Calculated properties

## palmierite-type Ba3Nb2O8 (R-3m)
r2SCAN meta-GGA results
lowest optical phonon at the zone centre (negative if imaginary): -48.90 cm⁻¹
mean electronic relative permittivity: 3.560
long-wavelength refractive index (mean over directions): 1.887
birefringence (extraordinary less ordinary index): 0.031

## Al$_{3}$BMo$_{8}$ (P422)
HSE06 hybrid DFT results
bulk modulus: 229 GPa

## Ca$_{2}$EuIn$_{3}$La$_{3}$Zn$_{3}$ (Imm2)
DFT (PBEsol) results
density: 6.089 g/cm³
mean distance to the nearest neighbour: 3.249 Å
lattice constant a: 5.340 Å
lattice constant b: 16.05 Å
lattice constant c: 7.570 Å
mean distance from Ca to its 8 nearest neighbours: 3.253 Å

## Ag$_{2}$CuSn (P2/m), on the lattice of Ag2CuAl
DFT (PBEsol) results
density of states within about 0.2 eV of the Fermi level: 0.277 states/eV per atom
mean Fermi velocity: 10.39 10⁵ m/s
Drude plasma energy (mean over directions): 8.063 eV
resistivity times mean free path, ρλ (mean over directions): 9.040 10⁻¹⁶ Ω m²

## C16 FeZr$_{2}$
HISS results
density of states within about 0.4 eV of the Fermi level: 0.671 states/eV per atom
highest zone-centre vibration of the computed cell: 273.7 cm⁻¹

## AuCuGeMnSe$_{4}$ (I$\bar{4}$)
PET-OMat-S (machine-learned potential) results
shear modulus (Hill average): 17.53 GPa
Young's modulus (Hill average): 47.63 GPa
highest zone-centre vibration of the computed cell: 230.5 cm⁻¹
Poisson's ratio (Hill average): 0.358

## AgCa$_{5}$ (P4/mmm)
r2SCAN meta-GGA results
lattice constant a: 3.810 Å
lattice constant c: 15.19 Å
density: 2.321 g/cm³
mean distance to the nearest neighbour: 3.514 Å
mean distance from Ag to its 8 nearest neighbours: 3.217 Å

## Zr6C5 (C2/m)
DFT (PBEsol) results
remark: without LO-TO splitting
highest zone-center phonon: 639 cm-1

## AlInSe$_{2}$ (I4/mcm)
r2SCAN meta-GGA results
density of states within about 0.4 eV of the Fermi level: 0.108 states/eV per atom
highest zone-centre vibration of the computed cell: 436.8 cm⁻¹

## CuPt$_{4}$ (I4/mmm)
r2SCAN+SOC results
density of states within about 0.2 eV of the Fermi level: 1.318 states/eV per atom

## MnV$_{2}$ (I4/mmm)
optB88-vdW results
volume: 12.2 Å³/atom

## BrCl$_{3}$Sr$_{2}$ (P$\bar{4}$m2)
DFT (PBEsol) results
static dielectric constant: 8.3